First-principles data

With r2SCAN+rVV10, we obtain for C$_{3}$H$_{6}$P$_{2}$O$_{3}$ [Pmn2$_{1}$] a number of 2p electrons per oxygen atom in filled states of 4.7 and a centroid of the occupied O 2p PDOS (E$_{VBM}$ = 0) of -4.04 eV.
Calculations on Bi3 Pd12 Sc1 [P4/mmm] with r²SCAN yield a number of 3d electrons per scandium atom in filled states of 1.6, an occupied Sc 3d band centre relative to E$_{F}$ of -2.91 eV, a number of 4d electrons per palladium atom in filled states of 9.3, an occupied Pd 4d band centre relative to E$_{F}$ of -2.98 eV, a number of 6s electrons per bismuth atom in filled states of 1.7 and an occupied Bi 6s band centre relative to E$_{F}$ of -11.52 eV.
With r²SCAN, we obtain for Eu3 La1 Si4 [Pmm2] a number of 5d electrons per lanthanum atom in filled states of 2.2, an occupied La 5d band centre relative to E$_{F}$ of -2.05 eV, a number of 4f electrons per lanthanum atom in filled states of 0.1, an occupied La 4f band centre relative to E$_{F}$ of -1.61 eV, a number of 5d electrons per europium atom in filled states of 1.7 and an occupied Eu 5d band centre relative to E$_{F}$ of -2.35 eV.
With r²SCAN, we obtain for In4 Sc1 [I4/m] a number of 3d electrons per scandium atom in filled states of 1.9, an occupied Sc 3d band centre relative to E$_{F}$ of -1.49 eV, a number of 5s electrons per indium atom in filled states of 1.2, an occupied In 5s band centre relative to E$_{F}$ of -5.11 eV, a number of 5p electrons per indium atom in filled states of 2.0 and an occupied In 5p band centre relative to E$_{F}$ of -3.41 eV.